Computed values

r2SCAN predicts that the (120) surface of Ta5Sb4 (I4/m) (remark: perhaps lowered by a distortion) has a surface energy γ of 0.98 J m-2.
r2SCAN+rVV10 gives a (10-14) slab of carbon dioxide (CO2) (R-3c, No. 167) a surface energy γ of 0.12 J m-2.
r2SCAN gives the Zr2Cr4Si5(001) surface (Ibam, No. 72) a surface energy γ of 1.71 J m-2.
r2SCAN+rVV10 predicts that the ScZr2In(001) surface (I4/mmm, No. 139) has a surface energy γ of 1.65 J m-2.
r2SCAN gives the (111) surface of TiNb7Ga24 (P4/mmm) a surface energy γ of 1.39 J m-2.
r2SCAN predicts that the (100) surface of LiCa4B3N6 (Im-3m) has a surface energy γ of 1.33 J m-2.
r2SCAN predicts that the Ba2MnZn2As2O2(103) surface (I4/mmm, No. 139) has a surface energy γ of 0.69 J m-2.
r2SCAN predicts that the (111) surface of Co3B (Pnma) has a surface energy γ of 2.67 J m-2.
r2SCAN predicts that the TaMoB3(101) surface (Cmcm, No. 63) has a surface energy γ of 2.39 J m-2.
r2SCAN predicts that the La6Sn3N2(001) surface (I4/mmm, No. 139) has a surface energy γ of 0.42 J m-2.
r2SCAN predicts that the Ag8Cd16Ga7AsS32(110) surface (Cm, No. 8) has a surface energy γ of 0.34 J m-2.
r2SCAN predicts that the Ta2Mn(103) surface (I4/mmm, No. 139) (nonmagnetic calculation) has a surface energy γ of 2.93 J m-2.
r2SCAN gives the MgCo2Ge2(001) surface (I4/mmm, No. 139) (nonmagnetic calculation) a surface energy γ of 0.91 J m-2.
r2SCAN+rVV10 gives the (10-2) surface of TlSbP2S6 (P21) a surface energy γ of 0.27 J m-2.
PBEsol predicts that the Cr5Si3(211) surface (I4/mcm, No. 140) (nonmagnetic calculation) has a surface energy γ of 2.79 J m-2.
r2SCAN+rVV10 gives the Ag2CuSbS4(112) surface (I-42m, No. 121) a surface energy γ of 0.46 J m-2.
r2SCAN gives the LaZnSbO(102) surface (P4/nmm, No. 129) a surface energy γ of 0.54 J m-2.
r2SCAN+rVV10 predicts that the Ba4InI3(10-1) surface (P2/c, No. 13) has a surface energy γ of 0.36 J m-2.
r2SCAN predicts that a (100) slab of mercury (Hg) (Pm-3m, No. 221) has a surface energy γ of 0.25 J m-2.
r2SCAN+rVV10 gives the (10-11) surface of La2GdO3 (P-3m1) a surface energy γ of 1.25 J m-2.
r2SCAN gives the (111) surface of YHf3O (Pm-3m) a surface energy γ of 1.20 J m-2.
r2SCAN gives the (10-15) surface of ScMoN2 (P63/mmc) a surface energy γ of 1.59 J m-2.
PBEsol gives the YRu3Si2(20-21) surface (P6/mmm, No. 191) a surface energy γ of 2.07 J m-2.
r2SCAN+rVV10 gives the WC-type ZrSe(21-30) surface (P-6m2, No. 187) a surface energy γ of 1.81 J m-2.
r2SCAN+U predicts that the (112) surface of Sr2NiWO6 (I4/m) has a surface energy γ of 1.25 J m-2.
r2SCAN predicts that the RhZn8Si7Sb16(114) surface (I-4, No. 82) has a surface energy γ of 0.62 J m-2.
r2SCAN gives the Mo7Cr(02-21) surface (R-3m, No. 166) a surface energy γ of 3.12 J m-2.
r2SCAN gives the DyRhSi(101) surface (Pnma, No. 62) a surface energy γ of 1.27 J m-2.
r2SCAN+rVV10 predicts that the CsHgScTe3(132) surface (Cmcm, No. 63) has a surface energy γ of 0.39 J m-2.
r2SCAN gives the In7Ga24ZrN32(110) surface (P-43m, No. 215) a surface energy γ of 1.70 J m-2.
r2SCAN gives the HgZn7Te8O32(100) surface (C2, No. 5) a surface energy γ of 1.40 J m-2.
r2SCAN gives the Cs2Zn3S4(112) surface (Ibam, No. 72) a surface energy γ of 0.36 J m-2.